First-principles data

Calculations on a germanium vacancy (V_Ge) near the interface of SiO2 with (001)-oriented Si0.5Ge0.5 biaxially strained to match silicon (Si0.5Ge0.5 side of interface 2, d = 4.9 Å, NN = 2 Ge + 2 Si) with hybrid DFT (HSE06) (remark: one site in one model; one charge is only metastable; a nearby site is lower; a lower state of another sort isn't counted; the defect moves or rebonds away from this site; this method missed its lab check) yield an E_t − E_v (-2/-3), Si0.5Ge0.5 of 1.28 eV, a (-2/-3) charge transition level below the CBM of Si0.5Ge0.5 of -0.54 eV, a (-2/-3) charge transition level above the a-SiO2 VBM of 5.97 eV and a trap depth below the conduction band of amorphous SiO2, -2/-3 transition of 1.50 eV.